{"formula": "breaking of the silicon-silicon bond in Si(OH)₃-SiH₃ (a molecular model of silicon) by H₃PO₄ under aqueous conditions", "case": "1 M etchant, 3 more waters treated explicitly, associative channel", "xc": "ωB97M-V/SMD//B3LYP-D4", "remark": "this method missed its lab check", "electronic energy ΔE of the addition intermediate referenced to the free reactants [kJ/mol]": -19.0}